DFT results

Calculations on Sr₂Cu₃Ge₅ (strontium copper germanide) in Ibam with RPBE yield an E_ads of HCOO (RPBE) of -1.62 eV and a DFT-RPBE adsorption energy of COOH relative to that of HCOO of 0.838 eV.